one H2O molecule on free-standing monolayer h-BN with a 16-atom hole (four rings, fused as in pyrene) whose 10 rim atoms each carry one H, the relaxed defect's two sides differ, and one is called the upper by r2SCAN+rVV10 (remark: r2SCAN+rVV10 missed its lab check on the few such cases measured) -> upper-side physisorption binding energy, negative if binding is favourable -0.360 eV